{"compound": "As dangling bond (backed by two Ga and one As) with added F near the interface of Al2O3 on As-terminated GaAs(001)", "system": "in GaAs, 1.2 Å from the lower As-terminated GaAs(001)/Al2O3 interface (no. 2)", "method": "HSE", "remark": "one site in one model; a metastable level; a lower structure may be missing; the passivant doesn't stay bonded at the defect; the defect moves or rebonds away from this site; this method missed its lab check", "thermodynamic charge-state transition energy (0/-1) from the valence band top of GaAs [eV]": 0.66}